Simulation summary

When a vacant oxygen site near the boundary between amorphous Al2O3 and the (-201) face of β-phase Ga2O3 (3.3 Å into the β-Ga2O3 from interface 1, total charge +2, reaction: H in the O vacancy + H on a nearby anion → the vacancy + H2) is calculated with r²SCAN + harmonic transition-state theory (remark: one path at one site in one model; only H's modes are counted; no tunnelling; not checked against measurements), the kinetic isotope effect on the forward rate, hydrogen over deuterium (at 125 °C) is 3.3, the kinetic isotope effect on the forward rate, hydrogen over deuterium (at 400 °C) is 2.1, the kinetic isotope effect on the reverse rate, hydrogen over deuterium (at 125 °C) is 2.2 and the kinetic isotope effect on the reverse rate, hydrogen over deuterium (at 400 °C) is 2.1.
We ran r²SCAN + harmonic transition-state theory on a regular In-O bond in the near-interface region of Al2O3 on the cation-terminated (001) surface of In0.5Ga0.5As (0.5 Å into the amorphous Al2O3 from interface 1, the upper cation-terminated (001) face of In0.5Ga0.5As against Al2O3, total charge 0, reaction: In-O + H2O → In-OH + H-O) (remark: one path at one site in one model; only H's modes are counted, with one too many at the saddle; no tunnelling; not checked against measurements) and found that its kinetic isotope effect on the forward rate, hydrogen over deuterium (at 125 °C) is 1.0 and its kinetic isotope effect on the forward rate, hydrogen over deuterium (at 400 °C) is 1.0.
When a threefold-coordinated Si atom bonded to one Ge, one O and one Si near the interface of SiO2 with Si0.5Ge0.5(001) pseudomorphically strained to Si (0.7 Å into the Si0.5Ge0.5 from interface 2, total charge 0, reaction: Si-H + H2O → Si-OH + H2) is calculated with r²SCAN + harmonic transition-state theory (remark: one path at one site in one model; an end point may not be fully relaxed; only H's modes are counted; no tunnelling; not checked against measurements), the kinetic isotope effect on the forward rate, hydrogen over deuterium (at 125 °C) is 4.1, the kinetic isotope effect on the forward rate, hydrogen over deuterium (at 400 °C) is 2.6, the kinetic isotope effect on the reverse rate, hydrogen over deuterium (at 125 °C) is 1.9 and the kinetic isotope effect on the reverse rate, hydrogen over deuterium (at 400 °C) is 1.9.
We ran r²SCAN + harmonic transition-state theory on an O vacancy near the interface of SiO2 on the (0001) and (000-1) faces of 4H-SiC (1.2 Å into the amorphous SiO2 from interface 2, the C face, (000-1), of 4H-SiC against SiO2, total charge 0, reaction: among the atoms of Si-Si + H2, a step that breaks H-H and forms Si-H and Si-H) (remark: one path at one site in one model; a more direct path may be much lower; only H's modes are counted; no tunnelling; not checked against measurements) and found that its kinetic isotope effect on the forward rate, hydrogen over deuterium (at 125 °C) is 1.5, its kinetic isotope effect on the forward rate, hydrogen over deuterium (at 400 °C) is 1.7, its kinetic isotope effect on the reverse rate, hydrogen over deuterium (at 125 °C) is 2.4 and its kinetic isotope effect on the reverse rate, hydrogen over deuterium (at 400 °C) is 1.8.
We ran r²SCAN + harmonic transition-state theory on a •Si≡SiO2 dangling-bond center close to the interface between SiO2 and (110)-oriented Si0.75Ge0.25 biaxially strained to Si (1.4 Å into the amorphous SiO2 from interface 1, total charge 0, reaction: Si-F + H2O → Si-OH + HF) (remark: one path at one site in one model; an end point may not be fully relaxed; more than one step, with one saddle converged; the reactants have a lower arrangement; only H's modes are counted, with one too many at the saddle; no tunnelling; not checked against measurements) and found that its kinetic isotope effect on the forward rate, hydrogen over deuterium (at 125 °C) is 2.2 and its kinetic isotope effect on the forward rate, hydrogen over deuterium (at 400 °C) is 1.5.
When a regular Si-O bond near the interface of HfO2/nitrided SiO2 on Si(001) (1.4 Å into the amorphous SiO2 from interface 2, the first interface of SiO2 with HfO2, total charge 0, reaction: among the atoms of Si-O + a free H atom, a step that breaks Hf-O and Hf-O and forms Hf-O, Hf-O, Hf-O and O-H) is calculated with r²SCAN + harmonic transition-state theory (remark: one path at one site in one model; a more direct path may be much lower; the path may cross electronic states; may include a change elsewhere in the stack; only H's modes are counted; no tunnelling; not checked against measurements), the kinetic isotope effect on the forward rate, hydrogen over deuterium (at 125 °C) is 0.4 and the kinetic isotope effect on the forward rate, hydrogen over deuterium (at 400 °C) is 0.8.